Simulation summary

Task: estimate the r²SCAN result for InGaAl2Sb3As [Cm].
Answer: average electron effective mass 0.13 m0

Task: estimate the r²SCAN result for AlZn<sub>3</sub> [R-3m] ((0001) plane strained biaxially by +3%, remaining dimensions unchanged) (remark: without LO-TO splitting).
Answer: highest phonon wavenumber at q = 0 (without LO–TO splitting) 249 cm^-1

Q: What does GLLB-SC give for MgMoN<sub>2</sub> [P6<sub>3</sub>/mmc] (under uniaxial strain of +1.6% in the [11-20] direction, other dimensions fixed)?
A: The theoretical bandgap is 1.02 eV.

Q: What does r²SCAN-L give for Na2TlAsSe4 [I-42m]?
A: The theoretical bandgap is 1.40 eV.

Q: What does r²SCAN give for Ti<sub>2</sub>PdSi<sub>2</sub> [P4/mbm]?
A: The density of states N(E) averaged over approximately E<sub>F</sub> ± 0.2 eV is 0.476 states/eV per atom.

Q: What does GGA-PBEsol give for HfPdNi<sub>2</sub>Ge<sub>2</sub> [P4mm] ((001)-plane biaxial strain: +2%)?
A: The mean atomic volume is 14.6 Å³/atom.

Task: estimate the optPBE-vdW result for CaCdGe [P4/nmm] (remark: without LO-TO splitting).
Answer: highest phonon wavenumber at q = 0 (without LO–TO splitting) 180 cm^-1

Task: estimate the GGA-PBEsol result for In<sub>2</sub>SnS [I-42d] ((001) plane strained biaxially by +1.5%, remaining dimensions unchanged).
Answer: lowest zone-centre optic mode frequency (negative when imaginary) 39.51 cm^-1

Q: What does r²SCAN give for CrNiF<sub>6</sub> [R-3]?
A: The theoretical minimum vertical band gap is 0.505 eV.

Task: estimate the LDA result for SrS<sub>2</sub> [Immm].
Answer: mean atomic volume 24.8 Å³/atom

Q: What does SevenNet-l3i5 (machine-learned potential) give for SnCd<sub>3</sub>SSe<sub>3</sub> [R3m] (1 GPa)?
A: The mean atomic volume is 23.6 Å³/atom.

Q: What does GGA-PBEsol give for InAlTe<sub>2</sub> [Cc]?
A: The average distance from the Te site to its 2 nearest neighbors is 2.640 Å.